Computed values

[HSE06] regular As-As bond with added H near the interface of Al2O3 on As-terminated In0.5Ga0.5As(001), In0.5Ga0.5As side of interface 2 with Al2O3 (lower In0.5Ga0.5As(001) face, As-terminated), distance 1.2 Å (remark: one site in one model; the passivant doesn't stay bonded at the defect; this method missed its lab check): Fermi contact coupling of 75As at the atom carrying the most spin, charge state +2 = 52.3 MHz